Relaxed structures from a DFT study of interstitial C in BiSbTe3 (P2/m)

They can include metastable forms and reference structures, such as a clean host or a free molecule. Learned potentials proposed many of the starting structures, and made any amorphous part.

A periodic cell (Bi10CSb10Te30, charge +2), relaxed in r2SCAN+rVV10 with forces of up to 0.11 eV/Å left:
51
Lattice="-7.5259 8.6777 0.0044 5.0161 4.3389 10.3884 2.5098 8.6777 -10.3928" pbc="T T T"
Sb 1.276 10.983 -8.369
Bi -2.568 12.986 -8.313
Te 0.071 13.058 -6.689
Te 3.731 10.861 -6.617
Te 0.061 8.772 -6.486
Te -3.642 15.24 -6.495
Te -1.203 6.455 -3.792
Te -1.207 10.838 -3.754
Te -5.004 13.202 -3.83
Te -1.135 15.202 -3.771
Te 2.431 8.739 -3.737
Te 2.44 13.104 -3.668
Sb 1.277 6.47 -2.103
Sb 1.179 10.782 -2.063
Sb -6.228 10.878 -2.054
Bi -2.49 17.305 -2.098
Bi -2.515 8.615 -2.021
Bi 5.1 13.042 -2.022
Bi -2.521 13.059 -2.033
Sb 1.285 15.159 -2.005
Te -7.327 8.96 -0.221
Te 0.021 4.338 -0.009
Te -3.786 6.49 0.022
Te -0.016 8.699 -0.036
Te -3.711 10.879 -0.028
Te 0.05 13.005 0.023
Te -3.774 15.16 -0.033
Te 3.757 15.182 0.064
Te 4.053 10.642 0.315
Te -0.304 17.468 0.303
C 5.65 9.718 1.632
Sb -1.307 14.942 1.946
Bi 2.486 4.338 2.044
Sb -1.263 6.501 1.977
Bi -4.898 8.758 2.019
Sb -1.231 10.82 1.968
Bi 2.298 8.566 2.087
Sb 6.7 11.562 2.144
Bi 2.526 12.996 2.119
Te 5.035 8.573 3.42
Te -2.373 8.661 3.7
Te -2.454 12.921 3.729
Te 1.14 6.423 3.826
Te 1.186 10.805 3.786
Te 1.168 15.129 3.783
Te 3.811 6.511 6.618
Te -3.729 10.879 6.626
Te -0.079 8.701 6.713
Te -0.091 12.967 6.685
Bi 2.515 8.662 8.382
Sb -1.275 10.898 8.38

A periodic cell (Bi10CSb10Te30, charge +2, atomic moments summing to 1.2 μB), relaxed in r2SCAN+rVV10 with forces of up to 0.23 eV/Å left:
51
Lattice="-7.5259 8.6777 0.0044 5.0161 4.3389 10.3884 2.5098 8.6777 -10.3928" pbc="T T T"
Sb 1.283 10.995 -8.362
Bi -2.543 12.985 -8.334
Sb 1.733 7.26 -8.116
Te 0.069 13.053 -6.69
Te 3.714 10.871 -6.589
Te 0.008 8.819 -6.471
Te -3.571 15.178 -6.414
Te -1.217 6.447 -3.793
Te -5.056 13.071 -3.767
Te -1.161 15.152 -3.763
Te 2.417 8.665 -3.735
Te -1.177 10.806 -3.748
Te 2.39 13.101 -3.659
Sb 1.255 6.475 -2.074
Sb -6.268 10.829 -2.086
Sb 1.233 10.824 -2.068
Bi -2.497 17.308 -2.083
Bi -2.502 8.616 -2.021
Bi -2.496 13.038 -2.006
Bi 5.058 13.024 -2.047
Sb 1.268 15.261 -1.927
Te -7.424 8.839 -0.115
Te -0.003 4.319 0.02
Te -3.799 6.492 0.024
Te -0.024 8.677 -0.037
Te -3.759 10.827 -0.004
Te 0.047 12.978 0.004
Te -3.779 15.138 -0.04
Te 3.751 15.18 0.052
Te 4.014 10.684 0.225
Te -0.238 17.456 0.195
C 5.696 9.821 1.524
Sb -1.26 15.009 1.91
Sb -1.251 6.514 1.96
Sb -1.235 10.842 1.965
Bi 2.505 4.342 2.052
Bi 2.331 8.607 2.056
Bi -4.893 8.751 2.077
Bi 2.514 12.999 2.095
Te 5.12 8.723 3.354
Te -2.361 8.676 3.712
Te -2.436 12.959 3.712
Te 1.167 6.446 3.809
Te 1.182 10.806 3.779
Te 1.165 15.131 3.755
Te 3.795 6.511 6.597
Te -3.747 10.851 6.616
Te -0.087 8.693 6.72
Te -0.092 12.989 6.672
Bi 2.535 8.669 8.387
Sb -1.276 10.859 8.353

A periodic cell (Bi10CSb10Te30, charge +1, atomic moments summing to 0.6 μB), relaxed in r2SCAN+rVV10 with forces of up to 0.22 eV/Å left:
51
Lattice="-7.5259 8.6777 0.0044 5.0161 4.3389 10.3884 2.5098 8.6777 -10.3928" pbc="T T T"
Te 2.456 8.734 -10.332
Sb 1.259 10.872 -8.352
Bi -2.515 13.081 -8.338
Te 0.075 8.682 -6.689
Te 0.074 13.042 -6.659
Te 3.703 10.87 -6.589
Te -3.826 15.22 -6.6
Te -1.172 6.527 -3.761
Te -1.243 10.815 -3.792
Te -1.237 15.18 -3.788
Te 2.409 8.672 -3.689
Te -5.169 12.973 -3.687
Te 2.37 12.986 -3.671
Bi -2.539 8.661 -2.058
Sb -6.316 10.838 -2.069
Bi -2.573 12.949 -2.101
Sb 1.217 10.772 -2.001
Bi 4.979 13.01 -1.996
Sb 1.095 14.99 -1.964
Bi -2.511 17.353 -2.022
Sb 1.246 6.513 -1.936
Te 0.01 13.083 -0.09
Te -0.029 4.362 0.038
Te -3.784 6.532 0.021
Te 3.754 6.493 0.002
Te -0.011 8.653 -0.009
Te 3.727 10.835 0.017
Te -3.777 10.872 -0.018
Te -0.021 17.349 0.02
Te 3.747 15.211 0.051
Sb -1.228 6.438 1.946
Bi 2.478 4.335 2.046
Bi 2.499 8.523 1.963
Sb -1.354 10.78 2.004
Sb 6.256 10.86 1.972
Bi 2.566 13.18 1.988
Bi -5.069 8.693 2.068
Sb -1.242 15.236 2.077
Te -2.436 8.711 3.698
Te 5.069 8.672 3.699
Te 1.201 10.806 3.718
Te -2.427 12.983 3.703
Te 1.176 6.484 3.777
Te 1.211 15.23 3.789
C 0.291 10.896 5.634
Te 3.777 6.504 6.631
Te -0.07 9.045 6.589
Te -0.092 12.841 6.584
Te -3.738 10.879 6.698
Bi 2.552 8.745 8.311
Sb -1.372 10.893 8.58

A periodic cell (Bi10CSb10Te30, charge +1, atomic moments summing to 0.6 μB), relaxed in r2SCAN+rVV10 with forces of up to 0.14 eV/Å left:
51
Lattice="-7.5259 8.6777 0.0044 5.0161 4.3389 10.3884 2.5098 8.6777 -10.3928" pbc="T T T"
Bi -2.504 13.041 -8.298
Sb 1.328 10.827 -8.171
Te 0.124 8.63 -6.669
Te 3.754 10.839 -6.579
Te 0.113 12.998 -6.601
Te -3.881 15.143 -6.647
Te 2.536 12.889 -3.994
Te -1.1 6.61 -3.783
Te -1.384 15.146 -3.845
Te 2.471 8.64 -3.681
Te -1.214 10.842 -3.738
Te -5.097 13.021 -3.629
Sb 0.887 14.446 -2.224
Bi 4.996 13.044 -2.125
Bi -2.472 8.673 -2.011
Sb 1.267 10.702 -2.046
Bi -2.577 12.949 -1.96
Bi -2.446 17.4 -2.011
Sb 1.281 6.482 -1.896
Sb -6.272 10.863 -1.906
C 1.931 16.244 -1.676
Te 3.478 15.368 -0.342
Te 3.79 10.877 -0.054
Te 0.177 17.316 -0.073
Te 0.063 4.344 0.023
Te 0.034 8.706 0.003
Te 7.487 13.048 -0.012
Te -3.721 15.206 0.042
Te -3.716 6.515 0.076
Te -3.765 10.816 0.079
Te -0.137 12.798 0.279
Sb 6.32 10.708 1.845
Bi 2.528 4.387 2.05
Bi 2.521 8.705 2.042
Sb -1.217 15.162 2.036
Bi -4.986 8.619 2.065
Sb -1.253 10.871 2.142
Bi 2.501 13.027 2.102
Sb -1.254 6.545 2.165
Te 5.135 8.681 3.684
Te 1.251 6.562 3.828
Te 1.274 10.879 3.825
Te -2.409 13.061 3.757
Te 1.234 15.166 3.81
Te -2.532 8.458 3.873
Te 3.881 6.556 6.626
Te -3.642 10.885 6.671
Te -0.047 13.068 6.739
Te 0.009 8.734 6.99
Bi 2.742 8.787 8.323
Sb -1.223 11.028 8.525

A periodic cell (Bi10CSb10Te30, charge +3, atomic moments summing to 0.6 μB), relaxed in r2SCAN+rVV10 with forces of up to 0.15 eV/Å left:
51
Lattice="-7.5259 8.6777 0.0044 5.0161 4.3389 10.3884 2.5098 8.6777 -10.3928" pbc="T T T"
Sb 1.288 11.001 -8.355
Bi -2.535 12.986 -8.321
Sb 1.75 7.246 -8.129
Te 0.077 13.068 -6.681
Te 3.728 10.877 -6.595
Te 0.021 8.833 -6.496
Te -3.563 15.184 -6.403
Te -1.222 6.446 -3.787
Te -1.212 10.811 -3.771
Te -1.195 15.147 -3.8
Te 2.415 8.665 -3.74
Te -5.09 13.048 -3.746
Te 2.436 13.093 -3.693
Sb 1.227 6.464 -2.051
Sb 1.17 10.751 -2.101
Bi -2.499 17.292 -2.129
Bi -2.535 8.6 -2.027
Sb -6.26 10.87 -2.027
Bi -2.514 13.037 -2.002
Bi 5.079 13.02 -2.04
Sb 1.294 15.147 -2.029
Te -7.424 8.822 -0.062
Te 0.005 4.337 0.017
Te -3.792 6.502 0.031
Te -0.017 8.7 -0.041
Te -3.744 10.838 0.015
Te 0.039 13.001 0.011
Te -3.777 15.149 -0.043
Te 3.742 15.179 0.042
Te 4.049 10.661 0.235
Te -0.275 17.478 0.223
C 5.701 9.816 1.485
Sb -1.277 14.978 1.909
Bi 2.499 4.352 2.046
Sb -1.252 6.524 1.989
Sb -1.227 10.851 1.998
Bi 2.312 8.613 2.063
Bi -4.864 8.764 2.081
Bi 2.508 13.013 2.102
Te 5.118 8.728 3.327
Te -2.348 8.682 3.737
Te -2.438 12.968 3.72
Te 1.18 6.462 3.812
Te 1.194 10.824 3.791
Te 1.168 15.132 3.758
Te 3.814 6.522 6.623
Te -3.732 10.861 6.607
Te -0.073 8.696 6.706
Te -0.098 12.998 6.683
Sb -1.272 10.864 8.346
Bi 2.519 8.662 8.388

A periodic cell (Bi10CSb10Te30, charge +3, atomic moments summing to 0.6 μB), relaxed in r2SCAN+rVV10 with forces of up to 0.14 eV/Å left:
51
Lattice="-7.5259 8.6777 0.0044 5.0161 4.3389 10.3884 2.5098 8.6777 -10.3928" pbc="T T T"
Te 2.478 8.714 -10.371
Sb 1.353 10.933 -8.188
Bi -2.499 13.077 -8.207
Te 0.095 8.593 -6.661
Te 0.127 13.057 -6.591
Te -3.788 15.242 -6.56
Te 3.759 10.879 -6.537
Te 2.554 12.716 -3.991
Te -1.377 15.183 -3.867
Te -1.165 6.539 -3.781
Te -1.198 10.802 -3.78
Te 2.481 8.585 -3.689
Te -5.144 13.006 -3.704
Sb 0.886 14.459 -2.271
Sb 1.257 10.67 -2.067
Bi 5.024 13 -2.116
Sb 1.263 6.47 -1.953
Bi -2.478 8.651 -2.009
Sb -6.265 10.837 -1.981
Bi -2.624 12.913 -2.036
Bi -2.459 17.379 -1.983
C 1.812 16.244 -1.374
Te 3.494 15.389 -0.176
Te 0.262 17.293 -0.107
Te 0.03 8.673 0.001
Te -3.763 10.855 0.011
Te 3.809 10.865 -0.008
Te -0.035 12.951 -0.002
Te -3.719 15.171 0.013
Te 0.029 4.31 0.08
Te -3.725 6.548 0.094
Bi -5.002 8.648 2.027
Bi 2.527 8.692 2.029
Sb -1.24 10.814 2.042
Sb 6.274 10.876 2.021
Bi 2.55 4.409 2.071
Sb -1.184 6.546 2.056
Bi 2.481 13.025 2.061
Sb -1.215 15.174 2.069
Te -2.39 8.704 3.742
Te 5.124 8.656 3.702
Te -2.384 13.021 3.731
Te 1.248 6.572 3.818
Te 1.222 10.838 3.781
Te 1.243 15.162 3.82
Te 3.846 6.528 6.613
Te -3.639 10.876 6.697
Te -0.057 13.046 6.716
Te -0.117 8.607 7.142
Bi 2.718 8.714 8.352
Sb -1.233 11.062 8.567

A periodic cell (Bi10CSb10Te30, charge +4), relaxed in r2SCAN+rVV10:
51
Lattice="-7.5259 8.6777 0.0044 5.0161 4.3389 10.3884 2.5098 8.6777 -10.3928" pbc="T T T"
Bi -2.41 12.774 -8.46
Sb 1.346 10.853 -8.303
Te 0.112 12.941 -6.683
Te -3.815 15.134 -6.659
Te 0.08 8.602 -6.639
Te 3.779 10.88 -6.585
C -4.581 15.142 -4.733
Te 2.505 8.286 -3.858
Te -5.072 13.328 -3.858
Te -1.088 15.19 -3.775
Te -1.179 6.502 -3.669
Te -1.221 10.851 -3.713
Te 2.398 13.01 -3.685
Bi 5.021 12.882 -2.148
Bi -2.429 13.117 -2.091
Bi -2.553 8.638 -2.006
Sb 1.357 15.239 -1.994
Bi -2.349 17.286 -2.021
Sb -6.427 10.555 -1.882
Sb 1.094 11.034 -1.857
Sb 1.146 6.495 -1.731
Te 0.015 12.973 -0.063
Te 0.007 4.274 0.048
Te -3.771 6.463 0.023
Te -0.012 8.676 0.031
Te 3.791 10.804 0.004
Te 3.805 15.12 0.042
Te -3.725 15.175 0.031
Te 0.01 17.313 0.002
Te -3.728 10.844 0.075
Sb -1.251 6.462 2.021
Bi 2.399 8.622 2.038
Bi -4.914 8.868 1.977
Bi 2.537 4.383 2.051
Sb -1.241 10.828 2.14
Sb 6.058 10.759 2.06
Bi 2.507 12.955 2.072
Sb -1.27 15.216 2.167
Te -2.414 8.633 3.731
Te 1.204 6.487 3.801
Te 5.055 8.633 3.785
Te 1.244 10.803 3.815
Te -2.415 12.989 3.783
Te 1.248 15.11 3.797
Te 3.817 6.456 6.628
Te -3.694 10.777 6.593
Te -0.026 8.671 6.678
Te -0.108 12.948 6.714
Bi 2.553 8.652 8.377
Sb -1.216 10.749 8.402
Te -2.475 12.98 10.322

A periodic cell (Bi10CSb10Te30, charge +3, atomic moments summing to 0.6 μB), relaxed in r2SCAN+rVV10 with forces of up to 0.13 eV/Å left:
51
Lattice="-7.5259 8.6777 0.0044 5.0161 4.3389 10.3884 2.5098 8.6777 -10.3928" pbc="T T T"
Bi -2.526 13.083 -8.358
Sb 1.212 10.84 -7.408
Te -3.844 15.205 -6.693
Te 0.017 13.356 -6.57
Te -0.083 8.263 -6.534
Te -1.229 6.522 -3.811
Te -1.215 10.874 -3.812
Te 2.401 13.043 -3.792
Te -5.076 13.062 -3.763
Te -1.225 15.234 -3.778
Te 2.435 8.64 -3.68
Bi 4.984 13.013 -2.187
Sb 1.166 15.185 -2.17
Sb 1.26 6.505 -2.136
Bi -2.504 8.716 -2.056
Sb -6.271 10.877 -2.136
Sb 1.206 10.864 -2.01
Bi -2.496 13.006 -2.04
Bi -2.506 17.403 -1.956
Te -0.005 8.739 -0.053
Te -3.812 10.887 -0.068
Te 3.76 10.893 -0.078
Te 0.064 13.048 -0.105
Te 3.752 6.502 -0.016
Te -3.761 6.551 -0.028
Te 0.046 17.361 -0.03
Te -0.183 0.333 0.105
Te -0.179 4.068 0.126
Te 4.177 15.199 0.158
C -1.2 2.197 0.758
Bi -5.009 8.683 1.945
Sb 6.244 10.764 1.92
Sb -1.242 10.91 1.872
Sb -1.216 15.204 1.923
Sb -1.229 6.632 1.956
Bi 2.489 8.725 1.955
Bi 2.556 4.418 2.054
Bi 2.471 13.014 2.061
Te 5.131 8.627 3.605
Te -2.403 8.747 3.596
Te 1.205 6.598 3.738
Te 1.137 10.872 3.69
Te -2.41 13.045 3.66
Te 1.223 15.21 3.734
Te 1.435 2.175 3.881
Te 3.77 6.562 6.524
Te -3.714 10.838 6.608
Te -0.088 13.064 6.63
Te -0.133 8.819 6.657
Bi 2.507 8.693 8.266
Sb -1.238 10.901 8.323

A periodic cell (Bi10CSb10Te30, charge +2), relaxed in r2SCAN+rVV10 with forces of up to 0.13 eV/Å left:
51
Lattice="-7.5259 8.6777 0.0044 5.0161 4.3389 10.3884 2.5098 8.6777 -10.3928" pbc="T T T"
Te -5 17.345 -10.362
Sb 1.244 10.801 -8.366
Bi -2.428 13.128 -8.419
Te 0.081 8.635 -6.702
Te 0.068 12.971 -6.658
Te 3.701 10.864 -6.596
Te -3.796 15.174 -6.615
Te -1.217 6.504 -3.753
Te -1.2 10.85 -3.753
Te -1.219 15.148 -3.784
Te 2.394 8.678 -3.718
Te -5.115 13.042 -3.683
Te 2.432 12.979 -3.671
Bi -2.401 8.706 -2.065
Bi -2.545 17.285 -2.067
Sb 1.236 6.515 -1.996
Sb 1.279 10.831 -1.959
Bi -2.5 13.005 -2.016
Bi 5.057 13.002 -1.985
Sb 1.209 15.087 -1.996
Sb -6.308 11.033 -1.87
Te -0.014 4.356 0.024
Te -0.044 8.617 0.016
Te 3.767 10.807 0
Te -3.794 10.863 0.038
Te -0.017 12.975 0.004
Te 3.766 15.171 0.009
Te -0.004 17.355 -0.027
Te -3.793 6.463 0.109
Te 3.719 6.523 0.057
Bi 2.41 4.342 2.026
Sb -1.246 10.794 2.001
Sb 6.33 10.872 1.986
Bi 2.535 12.975 1.959
Sb -1.285 15.171 1.982
Sb -1.246 6.568 2.12
Bi -5.054 8.725 2.075
Bi 2.545 8.702 2.106
Te 5.121 8.648 3.693
Te -2.432 8.689 3.747
Te 1.222 6.531 3.802
Te 1.109 10.977 3.841
Te -2.26 13.004 3.773
Te 1.026 14.878 3.914
C -0.026 12.991 4.539
Te -3.755 10.798 6.64
Te 3.812 6.521 6.681
Te -0.123 8.604 6.687
Te -0.184 13.077 6.733
Bi 2.46 8.652 8.343
Sb -1.381 10.645 8.402

A periodic cell (Bi10CSb10Te30, charge +2), relaxed in r2SCAN+rVV10:
51
Lattice="-7.5259 8.6777 0.0044 5.0161 4.3389 10.3884 2.5098 8.6777 -10.3928" pbc="T T T"
Bi -2.51 12.968 -8.352
Sb 1.185 10.827 -8.3
Te 0.115 8.621 -6.696
Te -3.832 15.197 -6.658
Te 0.002 12.829 -6.59
Te 2.783 13.114 -3.953
Te 2.572 9.348 -3.92
Te -1.211 6.482 -3.807
Te -1.22 15.196 -3.823
Te -1.29 10.79 -3.692
Te -5.142 13.027 -3.728
C 2.107 11.286 -3.333
Sb -6.209 10.815 -2.058
Bi -2.57 13.06 -2.075
Sb 1.246 15.222 -2.073
Bi -2.405 17.434 -2.106
Bi -2.544 8.578 -2.046
Bi 5.231 13.008 -2.017
Sb 1.124 6.38 -1.903
Sb 0.885 10.768 -1.678
Te 0.036 4.371 -0.139
Te 3.763 6.558 -0.082
Te 3.739 10.863 -0.063
Te 0.007 13.077 -0.056
Te 3.761 15.187 -0.055
Te 0.036 17.287 -0.114
Te -3.785 6.425 0.017
Te -7.453 8.656 -0.036
Te -3.724 10.836 -0.036
Te -0.162 8.423 0.164
Bi 2.529 4.394 1.901
Bi -4.99 8.659 1.982
Bi 2.524 8.726 1.978
Sb -1.265 10.85 2.025
Sb 6.279 10.871 1.963
Bi 2.467 13.011 1.984
Sb -1.289 15.182 2.026
Sb -1.264 6.518 2.072
Te 1.24 2.208 3.618
Te 1.257 6.532 3.694
Te -2.413 8.685 3.714
Te 5.099 8.673 3.668
Te 1.237 10.843 3.74
Te -2.465 12.982 3.67
Te 1.136 15.134 3.739
Te 3.865 6.494 6.59
Te -0.075 8.695 6.607
Te -3.605 10.885 6.592
Te -0.058 13.007 6.638
Bi 2.48 8.622 8.272
Sb -1.193 10.844 8.378

A periodic cell (Bi10CSb10Te30, charge +1, atomic moments summing to 0.6 μB), relaxed in r2SCAN+rVV10:
51
Lattice="-7.5259 8.6777 0.0044 5.0161 4.3389 10.3884 2.5098 8.6777 -10.3928" pbc="T T T"
Te 2.365 8.955 -10.165
Sb 1.221 10.925 -8.381
Bi -2.468 13.086 -8.309
Te 0.084 8.607 -6.69
Te 3.694 10.933 -6.634
Te 0 13.173 -6.574
Te -3.817 15.227 -6.594
Te -1.208 10.852 -3.753
Te 2.452 12.798 -3.804
Te -1.244 15.153 -3.789
Te -1.232 6.505 -3.725
Te 2.399 8.65 -3.695
Te -5.125 13.08 -3.671
Sb 1.213 14.788 -2.113
Bi -2.436 17.367 -2.079
Sb 1.247 6.53 -1.978
Bi -2.488 8.68 -2.014
Sb 1.219 10.734 -1.975
Bi -2.527 13.013 -2.006
Bi 4.959 13.036 -2.014
Sb -6.282 10.952 -1.927
Te 0.313 17.333 -0.494
Te -3.818 6.609 0.034
Te -0.035 8.7 0.049
Te 3.774 10.836 0.001
Te -3.782 10.887 0.035
Te -0.029 12.983 0.013
Te -3.731 15.246 -0.022
Te 3.714 15.205 0.026
Te -0.053 4.387 0.072
Bi 2.464 4.398 2.017
Sb -1.246 10.851 2.016
Bi 2.495 13.016 2.01
Sb -1.221 15.212 2.046
Sb -1.337 6.592 2.116
Bi -5.068 8.741 2.058
Bi 2.482 8.719 2.056
Sb 6.278 10.914 2.056
Te 5.093 8.678 3.721
Te -2.394 13.155 3.672
Te 1.166 6.549 3.788
Te -2.471 8.793 3.772
Te 1.185 10.861 3.786
Te 1.259 15.198 3.775
Te -3.731 10.978 6.61
Te -0.026 13.159 6.641
Te 3.813 6.556 6.694
Te -0.069 8.309 6.69
C -1.015 9.332 8.244
Bi 2.524 8.664 8.402
Sb -1.409 11.384 8.457

A periodic cell (Bi10CSb10Te30, charge +1, atomic moments summing to 0.5 μB), relaxed in r2SCAN+rVV10 with forces of up to 0.25 eV/Å left:
51
Lattice="-7.5259 8.6777 0.0044 5.0161 4.3389 10.3884 2.5098 8.6777 -10.3928" pbc="T T T"
Bi -2.5 12.98 -8.454
Sb 1.308 10.891 -8.291
Te 0.131 8.711 -6.688
Te 3.744 10.864 -6.678
Te -0.032 13.195 -6.652
Te -3.484 15.172 -6.572
C -1.17 15.166 -5.898
Te -1.201 6.496 -3.819
Te -1.238 10.809 -3.828
Te 2.413 13.046 -3.771
Te 2.405 8.703 -3.724
Te -5.133 13.035 -3.733
Te -1.222 15.231 -3.716
Bi -2.512 8.638 -2.108
Bi -2.591 12.876 -2.093
Bi 5.048 13.004 -2.146
Sb 1.435 15.241 -2.068
Sb 1.247 6.513 -1.989
Sb -6.317 10.826 -2.038
Sb 1.258 10.813 -2.035
Bi -2.534 17.515 -2.007
Te 0.014 4.316 -0.053
Te -3.782 6.498 -0.064
Te -0.014 8.709 -0.052
Te -3.754 10.867 -0.078
Te 3.746 10.879 -0.069
Te 3.764 15.141 -0.082
Te -3.746 15.213 -0.055
Te -0.035 17.403 -0.032
Te -0.046 12.976 0.074
Sb -1.215 6.485 1.882
Bi -5.053 8.676 1.937
Sb -1.146 11.067 1.907
Bi 2.524 4.393 1.959
Bi 2.487 8.697 1.961
Sb 6.347 10.861 2.025
Sb -1.234 15.287 1.962
Bi 2.544 13.076 2.086
Te -2.397 13.077 3.646
Te 1.201 6.514 3.685
Te 5.108 8.724 3.651
Te 1.209 10.863 3.741
Te 1.216 15.223 3.747
Te -2.61 8.317 3.791
Te 3.806 6.518 6.545
Te -3.706 10.857 6.538
Te -0.066 8.68 6.642
Te -0.112 13.028 6.636
Bi 2.559 8.68 8.295
Sb -1.304 10.918 8.391
Te 4.994 4.346 10.293

A periodic cell (Bi10CSb10Te30), relaxed in r2SCAN+rVV10 with forces of up to 0.11 eV/Å left:
51
Lattice="-7.5259 8.6777 0.0044 5.0161 4.3389 10.3884 2.5098 8.6777 -10.3928" pbc="T T T"
Te 2.51 8.674 -10.373
Sb 1.386 11.019 -8.387
Bi -2.494 12.981 -8.269
Te 0.133 13.021 -6.639
Te -3.776 15.191 -6.554
Te 0.274 8.482 -6.288
C 1.279 7.985 -4.497
Te -1.671 6.315 -3.914
Te 2.732 9.362 -3.948
Te -5.143 12.855 -3.885
Te -1.141 10.822 -3.694
Te -1.203 15.193 -3.711
Te 2.413 13.101 -3.588
Sb 0.941 6.654 -2.934
Bi -2.593 12.984 -2.132
Bi -2.528 8.647 -2.006
Sb -6.323 10.791 -2.015
Bi 5.038 12.981 -1.98
Sb 1.3 10.958 -1.89
Sb 1.214 15.219 -1.865
Bi -2.443 17.34 -1.937
Te -3.78 10.813 -0.051
Te -3.753 6.483 0.046
Te -0.009 8.63 0.03
Te -3.702 15.214 -0.032
Te 0.015 17.384 0.049
Te -0.053 4.288 0.085
Te 3.788 10.846 0.056
Te -0.013 13.023 0.095
Te 3.72 15.13 0.088
Sb -1.283 10.735 1.901
Bi 2.578 4.446 1.981
Sb -1.222 6.55 2.007
Bi -5.024 8.653 2.002
Bi 2.488 8.687 2.005
Sb -1.316 15.161 1.964
Bi 2.332 12.99 2.113
Sb 6.335 10.814 2.158
Te 1.356 2.308 3.649
Te 5.08 8.641 3.715
Te -2.443 8.657 3.704
Te 1.074 10.785 3.732
Te -2.429 13.012 3.677
Te 1.229 6.499 3.768
Te 1.21 15.157 3.822
Te 3.757 6.472 6.646
Te -3.664 10.868 6.674
Te -0.105 13.014 6.733
Te -0.14 8.637 6.77
Bi 2.417 8.537 8.442
Sb -1.282 10.847 8.489

A periodic cell (Bi10CSb10Te30, charge -2), relaxed in r2SCAN+rVV10 with forces of up to 0.11 eV/Å left:
51
Lattice="-7.5259 8.6777 0.0044 5.0161 4.3389 10.3884 2.5098 8.6777 -10.3928" pbc="T T T"
Sb 1.574 10.844 -8.62
Bi -2.465 13.062 -8.368
Te 0.236 8.677 -6.84
Te 0.011 13.122 -6.654
Te -3.83 15.248 -6.747
Te -1.164 6.532 -3.758
Te -1.272 10.809 -3.795
Te 2.27 12.973 -3.775
Te -1.179 15.243 -3.78
Te 2.468 8.757 -3.708
Te -5.091 13.092 -3.643
Bi 4.926 12.91 -2.153
Sb 1.326 6.528 -2.061
Bi -2.513 13.049 -2.106
Bi -2.488 8.668 -2.009
Sb 1.2 10.823 -1.958
Sb 1.282 15.129 -2.03
Bi -2.448 17.339 -2.034
Sb -6.326 10.856 -1.296
Te -0.358 20.915 -0.197
Te 3.857 15.135 -0.062
Te -3.83 6.558 0.013
Te 3.652 10.799 0.005
Te 0.046 13.052 -0.012
Te -3.725 15.221 -0.002
Te -0.004 17.242 -0.007
Te 0.026 4.57 0.081
Te 0.004 8.719 0.061
Te -3.544 10.954 0.089
C 0.512 1.02 0.483
Bi -5.188 8.949 1.868
Bi 2.542 13.045 2.01
Sb -1.225 15.184 2.039
Bi 2.574 4.467 2.115
Bi 2.478 8.691 2.059
Sb 6.19 10.65 2.134
Sb -1.164 10.85 2.093
Sb -1.348 6.584 2.175
Te 1.244 2.309 3.807
Te 1.18 6.525 3.814
Te 5.001 8.445 3.845
Te -2.41 8.799 3.754
Te 1.331 10.915 3.845
Te -2.379 13.016 3.782
Te 1.232 15.209 3.778
Te -3.678 10.787 6.548
Te 0.075 8.532 6.562
Te 3.961 6.443 6.932
Te -0.169 13.098 6.952
Sb -1.171 10.682 8.246
Bi 2.522 8.669 8.376

A periodic cell (Bi10CSb10Te30, charge +1, atomic moments summing to 0.6 μB), relaxed in r2SCAN+rVV10 with forces of up to 0.18 eV/Å left:
51
Lattice="-7.5259 8.6777 0.0044 5.0161 4.3389 10.3884 2.5098 8.6777 -10.3928" pbc="T T T"
Sb 1.272 10.971 -8.364
Bi -2.573 12.994 -8.332
Te 0.064 13.051 -6.701
Te 3.729 10.858 -6.612
Te 0.038 8.775 -6.471
Te -3.623 15.247 -6.497
Te -1.2 6.453 -3.797
Te -4.983 13.219 -3.834
Te 2.441 8.746 -3.721
Te -1.169 10.829 -3.737
Te -1.115 15.204 -3.749
Te 2.399 13.115 -3.641
Sb 1.298 6.477 -2.111
Sb -6.241 10.834 -2.1
Bi -2.491 17.314 -2.059
Bi -2.479 8.636 -2.032
Sb 1.269 10.839 -2.001
Bi -2.505 13.045 -2.039
Bi 5.062 13.032 -2.017
Sb 1.259 15.234 -1.938
Te -7.349 8.947 -0.232
Te 0.014 4.327 -0.007
Te -3.794 6.485 0.016
Te -0.023 8.684 -0.032
Te -3.726 10.875 -0.048
Te 0.055 12.996 0.019
Te -3.773 15.155 -0.03
Te 3.767 15.189 0.072
Te 3.994 10.666 0.26
Te -0.273 17.459 0.269
C 5.633 9.705 1.644
Sb -1.233 10.819 1.94
Bi 2.493 4.331 2.043
Sb -1.254 6.499 1.951
Bi -4.916 8.744 2.019
Sb -1.294 14.979 1.956
Bi 2.327 8.579 2.073
Bi 2.528 12.988 2.1
Sb 6.676 11.545 2.167
Te 5.046 8.569 3.464
Te -2.376 8.664 3.679
Te -2.452 12.915 3.72
Te 1.144 6.417 3.81
Te 1.183 10.805 3.774
Te 1.169 15.132 3.778
Te 3.786 6.491 6.607
Te -3.751 10.869 6.638
Te -0.088 8.7 6.722
Te -0.095 12.957 6.681
Bi 2.531 8.665 8.376
Sb -1.285 10.874 8.387
